DFT results

Within WC, AlGaB2P4 (P-42m) is found to have a formation energy from the elements of -0.23 eV atom⁻¹.
NbSTe (P3̄m1, trigonal) (lattice parameters set to MoSTe values) was studied in PBE+D3(BJ) (remark: doubtful), where its N(E) within ~0.4 eV of EF equals 0.795 states/eV per atom.
Within DFT (LDA), the thallium scandium telluride TlScTe₂ (P4/mmm, tetragonal) (remark: doubtful) is found to have a N(E) within ~0.2 eV of EF of 0.644 states/eV per atom.
Within DFT-r2SCAN, a sheet of NbReS4 (+4.8% biaxial strain in its plane) is found to have an E_vac − E_VBM of 5.68 eV.